Calculated properties

Calculations on ordered In0.5Ga0.5P (Cm) with PBE yield a mass density of 4.343 g/cm3, an average nearest-neighbor distance ⟨dNN⟩ of 2.436 Å, a unit-cell edge length a of 13.30 Å, a b-axis length of 8.086 Å, a cell length c of 9.655 Å and a lattice parameter β (conventional cell) of 133.5 deg. Measurements on unstrained PbTe (altaite, Fm-3m) find a density of 8.15 g/cm³ (298 K). Calculations on PbTe (P6_3/mmc) (-4.5% isotropic strain within the (0001) plane) with PBE yield a unit-cell edge length a of 4.364 Å, a cell length c of 8.282 Å, a mass density of 8.140 g/cm3, an average nearest-neighbor distance ⟨dNN⟩ of 3.261 Å, a shortest center-to-vertex distance in the Pb coordination polyhedron of 3.261 Å and a maximum distance from Pb to its first-shell neighbors of 3.261 Å. Calculations on Cs3RbPt2Cl12 (P-4m2) ([001], [100] shear strain component = +6.75%) with r2SCAN yield a theoretical energy gap of 2.24 eV. Calculations on GeSi2N4 (Cc) (uniaxial ε_[010] = +1%, ε⊥ = 0) with GFN1-xTB (tight binding) yield a strain-induced change in total energy of 1.056 meV/atom and a uniaxial tensile stress (negative in compression) of 3.088 GPa.